Calculated properties

Task: estimate the r²SCAN result for tetragonal KLaTi2O6 (I-42m) (constrained to the KLaZr2O6 lattice).
Answer: ⟨d_NN⟩ 2.202 Å and average of the 6 shortest interatomic distances from the Ti site 2.071 Å

Task: estimate the WC result for a free-standing 2D crystal of BiSb5Se9 (+2.4% in-plane uniaxial strain perpendicular to the shortest lattice vector, other dimensions fixed).
Answer: electron effective mass m* 0.11 m_0

Q: What does r²SCAN give for hexagonal Ag3Cu3Sn2 (P-6m2) (uniaxially strained by -2.4% along [1-100])?
A: The average volume per atom is 16.5 Å3/atom.

Q: What does PBEsol give for Ca2HfPtO6 (C2/m) (remark: doubtful)?
A: The electron effective mass m* is 1.12 m_0.